Computed values

formula	symmetry	case	theory	remark	surface energy [J/m²]
MgSnAs2 (11-20)	R3m, no. 160	4.3 Å film	BLYP	doubtful: it includes the strain energy of another functional's geometry	0.3